With PBEsol, we obtain for CdMg2S2Se (space group #8) an elastic Debye temperature of 251.8 K.